[HSE06 on r2SCAN geometries] InGaZnO4 (amorphous, quench rate = 3 K/ps), O atom (bonded to 3 Ga; 3.08 Å from the defect) at an O vacancy holding one H (charge +1; as H on metal; the missing O was bonded to 2 In and 1 Zn; nearest metals Zn at 1.8 Å, In at 2.1 Å, In at 2.1 Å, Ga at 3.3 Å and Zn at 3.5 Å) (remark: such values missed their lab check; a learned potential made the glass): C_Q(¹⁷O) = 5.09 MHz
[LAK on r2SCAN geometries] a-InGaZnO (In:Ga:Zn = 1:3:2), O atom (bonded to 2 Ga and 1 Zn; to 1 In, 2 Ga and 1 Zn without the defect; 2.48 Å from the defect) at an O vacancy holding two H (charge 0; as two H on metals; the missing O was bonded to 2 In and 1 Ga; nearest metals In at 1.8 Å, Ga at 1.8 Å, In at 2.3 Å, Ga at 3.1 Å and Ga at 3.2 Å) (remark: such values missed their lab check; a learned potential made the glass): C_Q(¹⁷O) = 4.01 MHz